First-principles data

ScAlO3(100) [Pnma] deposited on HfO2(110) [Pca2_1] / r²SCAN+rVV10 / W_sep 2.44 J m-2 / minimum interfacial distance 2.00 Å / interface dipole (ID) -0.09 eV
Sr2In2O5(100) [Ima2] deposited on Ag3PO4(100) [P-43n] / r²SCAN+rVV10 / W_sep 1.68 J m-2 / minimum interfacial distance 2.01 Å / interface dipole (ID) -0.32 eV
In(101) on Ni2Si(210) (Co2Si structure) / r²SCAN+rVV10 / W_sep 1.99 J m-2 / min(W_sep, 2γ_metal) 1.03 J m-2 / Young's contact angle 0 deg / interface spacing 1.93 Å
CuAl(10-1) [C2/m] deposited on AlF3(0001) [R-3c] / r²SCAN+rVV10 (remark: this method failed a lab check: work of separation) / W_sep 0.95 J m-2
ScSe(100) [Fm-3m] deposited on Fe3Si(100) [Fm-3m] / r²SCAN+rVV10 / W_sep 1.98 J m-2 / minimum interfacial distance 2.72 Å / Φ(ScSe) − Φ(Fe3Si) -1.33 eV
interface between Cu3Au(111) and Mo2N(100) (anti-anatase type) / r²SCAN+rVV10 / W_sep 2.99 J m-2 / min(W_sep, 2γ_metal) 2.99 J m-2 / interface spacing 2.38 Å
HfO2(101) [P4_2/nmc] deposited on InSe(0001) [P6_3/mmc] / r²SCAN+rVV10 / W_sep 0.35 J m-2 / minimum interfacial distance 3.09 Å / interface dipole (ID) 0.32 eV
ZrNi3(0001) [P6_3/mmc] deposited on Pt2B(0001) [P6_3/mmc] / r²SCAN+rVV10 / W_sep 4.34 J m-2 / minimum interfacial distance 2.47 Å / Φ(ZrNi3) − Φ(Pt2B) -0.75 eV
Ir(111) [Fm-3m] deposited on Nb3Te(111) [Pm-3n] / r²SCAN+rVV10 / W_sep 4.87 J m-2 / minimum interfacial distance 2.54 Å / Φ(Ir) − Φ(Nb3Te) 1.90 eV
P6/mmm LaZn5(0001) on P42/mnm MoO2(100) / r²SCAN+rVV10 / W_sep 1.89 J m-2 / minimum interfacial distance 1.95 Å / Φ(LaZn5) − Φ(MoO2) -2.51 eV
R-3m YOF(0001) on R-3m Bi2Te3(0001) / r²SCAN+rVV10 / W_sep 0.23 J m-2 / minimum interfacial distance 3.16 Å / interface dipole (ID) -0.06 eV
MgSe(100) [Fm-3m] deposited on ScAlN2(010) [Pmc2_1] [wurtzite (10-10)] / r²SCAN+rVV10 / W_sep 1.39 J m-2 / minimum interfacial distance 2.05 Å / interface dipole (ID) 0.92 eV
BiF3(101) [Pnma] deposited on InSe(0001) [R3m] / r²SCAN+rVV10 / W_sep 0.29 J m-2 / minimum interfacial distance 2.90 Å / interface dipole (ID) 0.41 eV
Pa-3 PtAs2(100) on I4/mcm SrS2(001) / r²SCAN+rVV10 / W_sep 1.65 J m-2 / minimum interfacial distance 2.22 Å / interface dipole (ID) -1.41 eV
CuSe2(010) [Pnnm] deposited on Al2O3(01-12) [R-3c] / r²SCAN+rVV10 (remark: this method failed a lab check: work of separation) / W_sep 0.43 J m-2
W(110) [Im-3m] deposited on Hf2Ge(211) [I4/mcm] / r²SCAN+rVV10 / W_sep 4.90 J m-2 / minimum interfacial distance 2.51 Å / Φ(W) − Φ(Hf2Ge) 0.58 eV
R-3m LiPb(01-12) on R-3m RbLaS2(10-14) / r²SCAN+rVV10 (remark: this method failed a lab check: work of separation) / W_sep 0.51 J m-2
interface between Cu(111) and TiO2(101) (rutile structure) / r²SCAN+rVV10 (remark: this method failed a lab check: a work of adhesion's change between two substrates) / W_sep 1.05 J m-2 / min(W_sep, 2γ_metal) 1.05 J m-2 / Young's contact angle 116 deg
YPtSb(110) [F-43m] deposited on LuNbO4(110) [C2/c] / r²SCAN+rVV10 / W_sep 1.22 J m-2 / minimum interfacial distance 2.22 Å / interface dipole (ID) 1.43 eV
C2/m CuAl(10-1) on P21/m HfSe3(001) / r²SCAN+rVV10 (remark: this method failed a lab check: work of separation) / W_sep 0.95 J m-2
Pt6Si5(001) [P2_1/m] deposited on PdCu3(100) [Pm-3m] / r²SCAN+rVV10 / W_sep 3.54 J m-2 / minimum interfacial distance 2.28 Å / Φ(Pt6Si5) − Φ(PdCu3) 0.04 eV
Pnma LaLuO3(100) on Fd-3m ZnGa2O4(110) / r²SCAN+rVV10 / W_sep 2.58 J m-2 / minimum interfacial distance 1.86 Å / interface dipole (ID) -1.88 eV
NdS2(100) [P2_1/c] deposited on CrN(100) [Fm-3m] / r²SCAN+rVV10 / W_sep 0.89 J m-2 / minimum interfacial distance 2.49 Å / interface dipole (ID) 0.46 eV
Cmcm Ta3N5(001) on R-3m MgAl2Se4(0001) / r²SCAN+rVV10 / W_sep 0.39 J m-2 / minimum interfacial distance 3.01 Å / interface dipole (ID) 0.72 eV
Al(100) [Fm-3m] deposited on SiSe2(010) [Ibam] / r²SCAN+rVV10 (remark: this method failed a lab check: work of separation) / W_sep 0.25 J m-2
P-4m2 HgCdTe2(001) [zincblende (100)] on P42/mnm FeF2(001) / r²SCAN+rVV10 / W_sep 0.59 J m-2 / minimum interfacial distance 2.75 Å / interface dipole (ID) 0.36 eV
NiAl(110) [Pm-3m] deposited on HfO2(10-1) [P2_1/c] / r²SCAN+rVV10 (remark: this method failed a lab check: work of separation) / W_sep 1.50 J m-2
Co2MnAl(100) [Fm-3m] deposited on Sn(110) [I4_1/amd] / r²SCAN+rVV10 / W_sep 3.08 J m-2 / minimum interfacial distance 2.46 Å / Φ(Co2MnAl) − Φ(Sn) -0.17 eV
P21/m V2O5(001) on P-3m1 Ge2As2Te5(0001) / r²SCAN+rVV10 / W_sep 0.40 J m-2 / minimum interfacial distance 2.90 Å / interface dipole (ID) 2.64 eV
interface between Sr(111) and Ta2B(101) (CuAl2 type) / r²SCAN+rVV10 / W_sep 2.04 J m-2 / min(W_sep, 2γ_metal) 0.86 J m-2 / Young's contact angle 0 deg / interface spacing 2.34 Å
ZnS(110) [F-43m] deposited on Cu2SnS3(010) [Cc] / r²SCAN+rVV10 / W_sep 1.31 J m-2 / minimum interfacial distance 2.29 Å / interface dipole (ID) -0.35 eV
LaAlO3(110) [Pm-3m] deposited on SrO(100) [Fm-3m] / r²SCAN+rVV10 / W_sep 0.83 J m-2 / minimum interfacial distance 2.37 Å / interface dipole (ID) 2.02 eV